Calculations on an O vacancy with added OH near the interface of SiO2 on Si0.75Ge0.25(001) strained to Si (d$_{int}$ = 0.3 Å (in Si$_{0.75}$Ge$_{0.25}$, from interface #1)) with TASK (remark: one site in one model; shallow levels aren't counted; a lower structure may be missing) yield a charge state with minimum formation energy at the Si$_{0.75}$Ge$_{0.25}$ VBM of 1 e and a q(E$_F$ = E$_{CBM}$), Si$_{0.75}$Ge$_{0.25}$ of -1 e.